Computed values

rock-salt magnesium selenide, (001)-oriented surface, 10.9 Å slab by DFT (r2SCAN) -> valence band maximum below the vacuum level 5.6 eV
BN (boron nitride) (Fmm2), 2D slab, 1L nanosheet by DFT-PBE -> valence band maximum below the vacuum level 5.8 eV
ordered GeTe₀.₅Se₀.₅, 2D slab by HSE03 -> valence band maximum below the vacuum level 4.5 eV
LiBeAs, slab model of the (100) surface, thickness: approx. 9 Å, indexing: ordered cell by DFT-PBE -> valence band maximum below the vacuum level 4.2 eV
Sn₃S₂Se₄ (C2/m), 2D slab, N = 2 layers by PBE+D3(BJ) -> valence band maximum below the vacuum level 6.1 eV
Sn₃Se₂S₄ (P-1), 2D slab, N = 2 layers by r²SCAN+D3(BJ)-ATM -> valence band maximum below the vacuum level 6.7 eV
Mg2ZnO3 (I4/mmm), (001) surface, 12.7 Å film by PBE0@PBE -> valence band maximum below the vacuum level 6.4 eV
Ga₃AlP₃As (Cm), (010)-oriented surface, 3.9 Å slab by HSE06@PBE -> valence band maximum below the vacuum level 6.1 eV